[RPBE-D3//r2SCAN+rVV10] SOCl2 adsorbed on silanol-terminated α-cristobalite SiO2(101), 4.9 single (non-geminal) silanols per nm², not dissociated, surface concentration 0.61E14 cm-2 (remark: the same calculation in r2SCAN+rVV10 missed its lab check): E_slab+ads − E_slab − E_ads,free = -0.39 eV
[RPBE-D3//r2SCAN+rVV10] N2O adsorption on fluorinated monoclinic HfO2(001), bridging F coverage 7.6 nm⁻², not dissociated, surface concentration 0.95E14 cm-2 (remark: not checked against measurements; one of several forms of this termination; the surface is metastable, as it has a lower form): E_slab+ads − E_slab − E_ads,free = -0.30 eV
[RPBE-D3//r2SCAN+rVV10] iPrOH adsorbed on Si(110), with one H on each top Si atom, not dissociated, surface concentration 0.80E14 cm-2 (remark: not checked against measurements): E_slab+ads − E_slab − E_ads,free = -0.27 eV
[RPA@PBEsol//r2SCAN+rVV10] SiMe3(OMe) adsorbed on hydroxylated α-Al2O3(0001), with 15.3 bridging OH per nm², not dissociated, surface concentration 0.73E14 cm-2 (remark: not checked against measurements): E_slab+ads − E_slab − E_ads,free = -0.50 eV
[optB88-vdW//rev-vdW-DF2] CH3CHCH2 adsorbate on Ru(10-15) (remark: the same calculation in rev-vdW-DF2 missed its lab check): chemisorption or physisorption energy (negative if bound) = -1.75 eV, formation energy ΔEf with respect to gaseous CH4 and H2 = 1.05 eV
[optB88-vdW//rev-vdW-DF2] HI adsorbed on Mo(110) with an O precoverage of 10.7 nm⁻², surface cell area 1.12 nm² (remark: the same calculation in rev-vdW-DF2 missed its lab check on clean surfaces; the layer has a lower arrangement that the search missed): chemisorption or physisorption energy (negative if bound) = -0.86 eV